{"compound": "CrRhO3", "space_group": "R32", "method": "HSE06 hybrid DFT", "theoretical least direct gap [eV]": 3.13, "density [g/cm³]": 6.72, "energy above competing phases [meV/atom]": 18}